DFT results

PBE0-D3(BJ) gives gaseous Sr(OH)2 a permanent electric dipole moment of 3.21 D, an E_HOMO of -6.85 eV, a computed HOMO/LUMO gap, ΔE_H-L of 5.63 eV, a zero point energy of 63.9 kJ/mol, a standard absolute molar entropy, 298 K of 300 J/(mol K) and a harmonic vibrational frequency of the most intense IR band of 505 cm-1.

rev-vdW-DF2 predicts that gaseous Ba(C13H25N2)2 (C13H25N2 has SMILES CC(=CC(C)=NC(C)(C)C)[N-]C(C)(C)C) (from the crystal with space group P21/c, 4 formula units per primitive cell) has a dipole moment magnitude of 1.02 D, a mean distance between bonded barium and nitrogen atoms of 2.654 Å and a mean distance between bonded barium and carbon atoms of 3.167 Å.

scalar-relativistic r2SCAN predicts that the isolated neutral C–K diatomic system (sign convention: + for a positive K end, state: lowest found) has a μ(R = 1.4 Å) of 5.69 D, a μ(R = 1.5 Å) of 5.87 D, a μ(R = 1.6 Å) of 6.03 D, a μ(R = 1.8 Å) of 5.44 D, a μ(R = 2 Å) of 6.70 D and a μ(R = 2.2 Å) of 7.67 D.

ωB97M-V without VV10//ωB97X-D3(BJ) gives gaseous SiH3(StBu) (name: (tert-butanethiolato)silane) a permanent electric dipole moment of 1.72 D.

ωB97X-D3(BJ) predicts that gaseous W(OOSi(OSiH3)3)Cl4 has a magnitude of the dipole moment of 3.32 D.

rev-vdW-DF2 predicts that gaseous SbCl5 (from the crystal with space group C2221) has a dipole moment magnitude of 0.00 D, a lowest vibrational frequency in the harmonic approximation of 53 cm-1 and a mean distance between bonded antimony and chlorine atoms of 2.350 Å.

PBE0-D3(BJ) predicts that gaseous TaCl5(C2H4) has a permanent electric dipole moment of 2.12 D, an E_HOMO of -8.63 eV, a computed HOMO/LUMO gap, ΔE_H-L of 5.08 eV, a zero point energy of 158.9 kJ/mol, a standard absolute molar entropy, 298 K of 473 J/(mol K) and a harmonic vibrational frequency of the most intense IR band of 362 cm-1.

scalar-relativistic r2SCAN gives the isolated neutral Ag–Bi diatomic system (sign convention: + for a positive Bi end, state: lowest found) a μ(R = 1.5 Å) of 0.13 D, a μ(R = 1.6 Å) of -0.26 D, a μ(R = 1.8 Å) of -0.86 D, a μ(R = 2 Å) of -1.23 D, a μ(R = 2.2 Å) of -1.42 D and a μ(R = 2.4 Å) of -1.49 D.

scalar-relativistic r2SCAN gives the isolated neutral Sr–Tl diatomic system (sign convention: + for a positive Tl end, state: lowest found) a μ(R = 0.35 Å) of -1.60 D, a μ(R = 0.4 Å) of -3.34 D, a μ(R = 0.45 Å) of -1.09 D, a μ(R = 0.5 Å) of -1.55 D, a μ(R = 0.6 Å) of -2.02 D and a μ(R = 0.7 Å) of -6.45 D.

ωB97M-V without VV10//ωB97X-D3(BJ) predicts that gaseous Al(allyl)2 (name: bis(allyl)aluminium) has a permanent electric dipole moment of 0.59 D.

PBE0-D3(BJ) predicts that gaseous MoHCp(CO)3 has a dipole moment (magnitude) of 4.07 D, an E_HOMO of -6.60 eV, a computed energy gap between the HOMO and LUMO of 5.54 eV, a zero-point vibration energy of 308.8 kJ/mol and a S⦵ at 298 K of 457 J/(mol K).

PBE0-D3(BJ) predicts that gaseous HfEt4 has a permanent electric dipole moment of 0.00 D, an E_HOMO of -6.73 eV, a computed HOMO/LUMO gap, ΔE_H-L of 6.16 eV, a zero point energy of 661.3 kJ/mol, a standard absolute molar entropy, 298 K of 564 J/(mol K) and a harmonic vibrational frequency of the most intense IR band of 3020 cm-1.

ωB97M-V without VV10//ωB97X-D3(BJ) gives gaseous W(NMe2) (name: (dimethylamido)tungsten) a permanent electric dipole moment of 2.08 D.

ωB97X-D3(BJ) predicts that gaseous Si(CH3)2(N(CH3)2)(OCHO) has a magnitude of the dipole moment of 1.79 D.

scalar-relativistic r2SCAN predicts that an isolated pair of neutral Ca and Ni atoms (lowest electronic state found, positive if the Ni end is positive) has a μ(R = 0.2 Å) of 1.29 D, a μ(R = 0.25 Å) of -3.87 D, a μ(R = 0.3 Å) of -4.08 D, a μ(R = 0.35 Å) of -4.26 D, a μ(R = 0.4 Å) of -0.15 D and a μ(R = 0.45 Å) of -2.18 D.

ωB97M-V without VV10//ωB97X-D3(BJ) gives gaseous BO (name: boron monoxide) a permanent electric dipole moment of 2.46 D.